Calculated properties

We ran rev-vdW-DF2 on r2SCAN+rVV10 geometries on one H2O molecule on free-standing monolayer h-BN with a ten-atom hole (two fused rings) whose 8 rim atoms each carry one H (the relaxed defect's two sides differ, and one is called the upper) (remark: r2SCAN+rVV10 missed its lab check on the few such cases measured; bonds of the sheet break open; the molecule pulls one of the sheet's atoms from its place; H2 comes free of the sheet; one such state, which may not be the lowest) and found that its energy relative to the free gas (dissociated) is -0.93 eV.
We ran rev-vdW-DF2 on r2SCAN+rVV10 geometries on a free-standing graphene sheet with a six-atom vacancy (one ring), O substituted at its 6 edge sites and one CH4 molecule on top (remark: r2SCAN+rVV10 missed its lab check on the few such cases measured; partly strain, at r2SCAN+rVV10's lattice constant) and found that its energy relative to the free gas (at the transition state for passing through) is 0.83 eV and its barrier to pass through the sheet from its physisorption well is 0.98 eV.